Simulation summary

1. TiMo5Ge2 (P-4m2, #115), external pressure of 8 GPa: SevenNet-0 (machine-learned potential) mean atomic volume 14.8 Å³ per atom